Computed values

| Crystal | Symmetry | Method | Result |
|---|---|---|---|
| GaMnV3 | C2/m, no. 12 | DFT-r2SCAN | electrons per atom (filled shells, V 3d) 4.0; band centre from the Fermi level (filled shells, V 3d) -1.54 eV; electrons per atom (filled shells, Mn 3d) 5.7; band centre from the Fermi level (filled shells, Mn 3d) -2.47 eV; electrons per atom (filled shells, Ga 4s) 1.2; band centre from the Fermi level (filled shells, Ga 4s) -7.21 eV |
| CuLuO3 | Pnma, no. 62 | DFT-r2SCAN | electrons per atom (filled shells, Lu 5d) 1.2; band centre from the valence band top (filled shells, Lu 5d) -3.23 eV; electrons per atom (filled shells, Lu 4f) 14; band centre from the valence band top (filled shells, Lu 4f) -2.08 eV; electrons per atom (filled shells, Cu 3d) 9.0; band centre from the valence band top (filled shells, Cu 3d) -3.05 eV |
| Fe3(BO3)F3 | P63/m | r2SCAN+U | electrons per atom (filled shells, Fe 3d) 6.2; band centre from the valence band top (filled shells, Fe 3d) -3.25 eV; electrons per atom (filled shells, B 2p) 1.0; band centre from the valence band top (filled shells, B 2p) -6.30 eV; electrons per atom (filled shells, O 2p) 5.1; band centre from the valence band top (filled shells, O 2p) -4.76 eV |
| Ca2Pt5InAl2 | P4/mbm | DFT-r2SCAN | electrons per atom (filled shells, Al 3p) 2.3; band centre from the Fermi level (filled shells, Al 3p) -4.29 eV |
| Ga3Ir4NbY2 | P-4m2, no. 115 | DFT-r2SCAN | electrons per atom (filled shells, Y 4d) 1.8; band centre from the Fermi level (filled shells, Y 4d) -2.74 eV; electrons per atom (filled shells, Nb 4d) 4.1; band centre from the Fermi level (filled shells, Nb 4d) -2.96 eV; electrons per atom (filled shells, Ir 5d) 8.0; band centre from the Fermi level (filled shells, Ir 5d) -2.89 eV |
| MoW2Ti3B4 | Amm2, no. 38 | DFT-r2SCAN | electrons per atom (filled shells, Ti 3d) 2.9; band centre from the Fermi level (filled shells, Ti 3d) -1.97 eV; electrons per atom (filled shells, W 5d) 4.9; band centre from the Fermi level (filled shells, W 5d) -3.05 eV; electrons per atom (filled shells, Mo 4d) 5.2; band centre from the Fermi level (filled shells, Mo 4d) -2.88 eV |
| RuBiO4 | Pc, no. 7 | DFT-r2SCAN | electrons per atom (filled shells, O 2p) 4.9; band centre from the valence band top (filled shells, O 2p) -3.72 eV |
| Zr4EuLa3O14 | R-3m, no. 166 | DFT-r2SCAN | electrons per atom (filled shells, Eu 4f) 6.2; band centre from the valence band top (filled shells, Eu 4f) -0.81 eV; electrons per atom (filled shells, Zr 4d) 1.7; band centre from the valence band top (filled shells, Zr 4d) -2.90 eV; electrons per atom (filled shells, O 2p) 4.9; band centre from the valence band top (filled shells, O 2p) -1.88 eV |
| Y4ScIn2 | R-3m | DFT-r2SCAN | electrons per atom (filled shells, In 5p) 2.7; band centre from the Fermi level (filled shells, In 5p) -1.78 eV |
| Np2BrF6 | C2/m, no. 12 | r2SCAN+U | electrons per atom (filled shells, Np 6d) 1.1; band centre from the valence band top (filled shells, Np 6d) -5.58 eV; electrons per atom (filled shells, Np 5f) 3.9; band centre from the valence band top (filled shells, Np 5f) -1.06 eV; electrons per atom (filled shells, Br 4p) 5.2; band centre from the valence band top (filled shells, Br 4p) -2.08 eV |
| Ir4NiY2P3 | P-4m2, no. 115 | DFT-r2SCAN | electrons per atom (filled shells, P 3p) 3.5; band centre from the Fermi level (filled shells, P 3p) -5.71 eV |
| NiSc | Cmcm, no. 63 | DFT-r2SCAN | electrons per atom (filled shells, Sc 3d) 1.9; band centre from the Fermi level (filled shells, Sc 3d) -1.94 eV; electrons per atom (filled shells, Ni 3d) 8.9; band centre from the Fermi level (filled shells, Ni 3d) -1.98 eV |